MnV3O6 (P1, triclinic) was studied in r²SCAN+U, where its largest local moment equals 4.08 μ_B, its spontaneous magnetization equals 0.00 T and its energetic preference for ferromagnetism over the lowest-lying alternative ordering equals -12.2 meV per magnetic atom.
Within r²SCAN+U, TiV2O6 (Fdd2, orthorhombic) is found to have a largest local moment of 0.80 μ_B and a spontaneous magnetization of 0.23 T.